scandium tantalate [I-4m2] by OFR2 → atomic volume 13 Å³/atom
ordered Cd0.6Zn0.4Se0.8Te0.2 [Cm], pressure: 4 GPa by PBEsol → atomic volume 25 Å³/atom
SnSi3 [P-6m2] by GFN1-xTB (tight binding) → softest optical mode frequency at q = 0 (negative if unstable) 41.98 1/cm
GaSbNP [P3m1], on the lattice of GaAlNP by AM05 → calculated energy band gap 0.0 eV
CdEu4Ba [P4/mmm] by HSE06 (remark: doubtful: it relaxed to a cell whose proportions differ from the given one's by over 8%) → N(E) within ~0.2 eV of EF 0.859 states/eV per atom, spin polarization near the Fermi level 29.63 %, Hill shear modulus 8.22 GPa, VRH Young's modulus 20.42 GPa, elastic constant C11 26.96 GPa, elastic constant C12 5.09 GPa
Al3Mg [I4/mmm], in the VAl3 lattice by PET-OMat-S (machine-learned potential) (remark: without LO-TO splitting) → maximum zone-center phonon frequency (no LO-TO splitting) 400 1/cm
Ba2CN2Br2 [C2/m], -0.5% biaxial strain in the (001) plane by r2SCAN (remark: without LO-TO splitting) → maximum zone-center phonon frequency (no LO-TO splitting) 2004 1/cm
AlPtY2 [Amm2] by HSE06 → N(E) within ~0.2 eV of EF 0.777 states/eV per atom, avg. Fermi velocity vF 2.929 10⁵ m/s
ordered YTe0.5Se0.5 [R3m], +1.5% [11-20] uniaxial strain by PBEsol → atomic volume 26 Å³/atom
InAlPdBa [R3m], in the BaPdZnIn lattice by r2SCAN → mean NN distance 2.891 angstrom, mean distance d_avg of the 6 nearest atoms from the Al site 2.727 angstrom
Ga3PAs2 [I4/mmm], in the In3PAs2 lattice by r2SCAN → N(E) within ~0.2 eV of EF 0.610 states/eV per atom
SnCdNaKS4 [I-4] by PBEsol → mean high-frequency relative permittivity 4.833, n_avg (long-wavelength limit, mean over directions) 2.199, birefringence Δn (ne − no) -0.078
Na2PdH6 [Fm-3m], +1% uniaxial strain along [001] by r2SCAN+D3(BJ) → static dielectric constant κ 7
Li4HF3 [Pm-3m] by PBEsol → direction-averaged hole mass mh (harmonic mean) 1.945 m_e, Hill shear modulus 48.52 GPa, VRH Young's modulus 115.3 GPa, elastic constant C11 111.6 GPa, elastic constant C12 36.68 GPa
TeSe2 [C2] by LDA (remark: doubtful: it relaxed to a cell whose proportions differ from the given one's by over 8%; without LO-TO splitting) → maximum zone-center phonon frequency (no LO-TO splitting) 169 1/cm
LiAlI4 [I-4] by SG4 (remark: doubtful: it relaxed to a cell whose proportions differ from the given one's by over 8%; without LO-TO splitting) → maximum zone-center phonon frequency (no LO-TO splitting) 338 1/cm
TiCo2P2 [P-3m1] by PBEsol → room-temperature resistivity 30 μΩ-cm
Ca2SbI [R-3m] by LDA → average electron effective mass 0.35 m_e
NiCoPt2Ca2P4 [C222] by PBEsol → softest optical mode frequency at q = 0 (negative if unstable) 80.73 1/cm
HgP2 [P63/mmc], at 4 GPa by r2SCAN+D3(BJ) → N(E) within ~0.2 eV of EF 0.130 states/eV per atom
SnInCu2Pd2 [I4mm], under biaxial strain of +1.6% in the (110) plane by HSE06 → calculated energy band gap 0.0 eV
Heusler SnCuRh2 [Fm-3m] by PET-OMat-S (machine-learned potential) (remark: without LO-TO splitting) → maximum zone-center phonon frequency (no LO-TO splitting) 200 1/cm
TiYS [P4/nmm] by MACE-MPA-0 (machine-learned potential) → E_form -1.2 eV per atom
BiCs2F6 [P-3m1] by PBEsol → Hill shear modulus 9.36 GPa, VRH Young's modulus 24.45 GPa, elastic constant C11 35.46 GPa, elastic constant C12 16.11 GPa, elastic constant C13 14.97 GPa, elastic constant C33 27.31 GPa